{"formula": "Fe5GaAl4", "sg": "P4/mmm", "xc": "r2SCAN+DMFT at 600 K with a fixed double counting, paramagnetic, with an assumed rate for phonons", "electrical resistivity at 600 K from dynamical mean-field theory [μΩ·cm]": 99, "paramagnetic-state thermoelectric power at 600 K from dynamical mean-field theory [μV/K]": -7}
{"formula": "Na2Co12Si7", "sg": "P-6", "xc": "r2SCAN+DMFT at 600 K with a fixed double counting, paramagnetic, with an assumed rate for phonons", "remark": "with mostly assumed scattering", "electrical resistivity at 600 K from dynamical mean-field theory [μΩ·cm]": 183, "S (DMFT, 600 K) [μV/K]": -12.6}
{"formula": "MnFeCo2", "sg": "P4/mmm", "xc": "r2SCAN+DMFT at 600 K with a fixed double counting, paramagnetic, with an assumed rate for phonons", "electrical resistivity at 600 K from dynamical mean-field theory [μΩ·cm]": 97, "paramagnetic-state thermoelectric power at 600 K from dynamical mean-field theory [μV/K]": 10}
{"formula": "Fe21Al2B6", "sg": "Fm-3m", "xc": "r2SCAN+DMFT at 600 K with a fixed double counting, paramagnetic, with an assumed rate for phonons", "electrical resistivity at 600 K from dynamical mean-field theory [μΩ·cm]": 87, "S (DMFT, 600 K) [μV/K]": 1.1}
{"formula": "HfMoMn", "sg": "Imma", "xc": "r2SCAN+DMFT at 600 K with a fixed double counting, paramagnetic, with an assumed rate for phonons", "remark": "with mostly assumed scattering", "electrical resistivity at 600 K from dynamical mean-field theory [μΩ·cm]": 57}
{"formula": "Fe5Ni4", "sg": "I4/mmm", "xc": "r2SCAN+DMFT at 600 K with a fixed double counting, paramagnetic, with an assumed rate for phonons", "electrical resistivity at 600 K from dynamical mean-field theory [μΩ·cm]": 84}
{"formula": "Mn7Fe", "sg": "Im-3m", "xc": "r2SCAN+DMFT at 600 K with a fixed double counting, paramagnetic, with an assumed rate for phonons", "electrical resistivity at 600 K from dynamical mean-field theory [μΩ·cm]": 107, "S (DMFT, 600 K) [μV/K]": -3.7}
{"formula": "Sc5TiN6", "sg": "C2/m", "xc": "r2SCAN+DMFT at 600 K, paramagnetic, with an assumed rate for phonons", "remark": "with mostly assumed scattering", "electrical resistivity at 600 K from dynamical mean-field theory [μΩ·cm]": 47, "S (DMFT, 600 K) [μV/K]": -3.9}
{"formula": "La3Os2O10", "sg": "C2/m", "xc": "r2SCAN+DMFT at 600 K, paramagnetic, with an assumed rate for phonons", "electrical resistivity at 600 K from dynamical mean-field theory [μΩ·cm]": 1379}
{"formula": "Fe3Rh5", "sg": "Cmmm", "xc": "r2SCAN+DMFT at 600 K with a fixed double counting, paramagnetic, with an assumed rate for phonons", "electrical resistivity at 600 K from dynamical mean-field theory [μΩ·cm]": 58, "S (DMFT, 600 K) [μV/K]": 0.2}
{"formula": "Co5Al6", "sg": "Immm", "xc": "r2SCAN+DMFT at 600 K with a fixed double counting, paramagnetic, with an assumed rate for phonons", "remark": "with mostly assumed scattering", "electrical resistivity at 600 K from dynamical mean-field theory [μΩ·cm]": 54, "S (DMFT, 600 K) [μV/K]": -4.8}
{"formula": "Ba3ZrRu2O9", "sg": "P63/mmc", "xc": "r2SCAN+DMFT at 600 K, paramagnetic, with an assumed rate for phonons", "electrical resistivity at 600 K from dynamical mean-field theory [μΩ·cm]": 2830, "S (DMFT, 600 K) [μV/K]": 21.8}